Crystal, Space group, Theory, Result, measured
sillenite-type Bi12GeO20, -, optB86b-vdW, lattice constant a 10.170 Å, a = 10.146 Å (body-centred cubic)
LuCo3, "R-3m, #166", AM05, lattice constant a 4.844 Å; lattice constant c 23.737 Å, "a = 4.955, c = 24.101 Å (PuNi3 type, X-ray diffraction)"
fluorite-type CoSi2, Fm-3m, r2SCAN, lattice constant a 5.315 Å, "a = 5.356 Å (CaF2 structure, 298 K)"
α-TeO2, P41212, revTPSS, lattice constant a 4.836 Å; lattice constant c 7.577 Å, "a = 4.81, c = 7.613 Å (paratellurite, tetragonal)"
stannite-type copper cadmium tin selenide, -, r²SCAN+rVV10, lattice constant a 5.824 Å; lattice constant c 11.403 Å, a = 5.834 Å (tetragonal)
B1 lead selenide, -, r2SCAN, lattice constant a 6.177 Å, a = 6.14 Å (cubic)
Th3Si2, P4/mbm, AM05, lattice constant a 7.751 Å; lattice constant c 4.107 Å, "a = 7.835, c = 4.154 Å (tetragonal)"
ErAu2, "I4/mmm, #139", PBE, lattice constant a 3.716 Å; lattice constant c 9.012 Å, "a = 3.665, c = 8.932 Å (CaC2 type)"